Calculated properties

When the Ta–Y complex (Ta_Hf–Y_Zr) in HfO4Zr [Pc, #7] (polar orthorhombic phase, Hf and Zr in alternate (001) planes, charge +1, spin 1/2, about C1 symmetry, nucleus: O with 2 Hf at 2.05 to 2.28 Å and 1 Zr at 2.17 Å, 2.39 Å from the atom with the most spin) is calculated with HSE06 (remark: a lower, rearranged state exists), the net p spin on the atom (in its PAW sphere) is 0.223 electrons.

When an As dangling bond with one As, one Ga and one In back-bond near the Al2O3/As-terminated In0.5Ga0.5As(001) interface (1.3 Å into the In0.5Ga0.5As from interface 1, the upper As-terminated (001) face of In0.5Ga0.5As against Al2O3, total charge 0, reaction: As-H → bare As + H on a nearby anion) is calculated with HISS + transition-state theory with a kT/h prefactor (remark: one path at one site in one model; not checked against measurements), the log10 of the zero-point-corrected forward rate per second (at 125 °C) is -14.1 and the log10 of the zero-point-corrected forward rate per second (at 400 °C) is -2.8.

When an O atom (neighbours Ga at 1.86 Å (which has 4 O), In at 2.06 Å (6 O), In at 2.17 Å (6 O); 3.73 Å from the defect) at an O vacancy with one H 4.1 Å away (charge -1; as H on metal; the missing O was bonded to 3 In and 1 Ga; the metals nearest to the vacant site are In at 1.6 Å, In at 1.7 Å, In at 2.5 Å, In at 3.3 Å and In at 3.4 Å) in amorphous 4:1:1 indium-gallium-zinc oxide is calculated with r2SCAN (remark: not checked against measurements; a learned potential made the glass; it may ionize in a larger cell; metals trap two of the electrons, and in HSE06 such forms are almost never as stable as charge +1; without the cell's charged background, about 0.2 eV higher per unit of positive charge; with the core hole its sign may differ), the initial-state O 1s binding-energy shift (relative to its element's mean in the defect-free film) is -0.55 eV and the initial-state O 1s binding-energy shift (relative to the same atom without the defect) is -0.92 eV.

When the reaction Zr(Cp)* → Zr* + (Cp)* on Al-terminated D023-ZrAl3(110) is calculated with rev-vdW-DF2 (remark: this method missed its lab check), the activation barrier from the adsorbed reactant is 2.55 eV.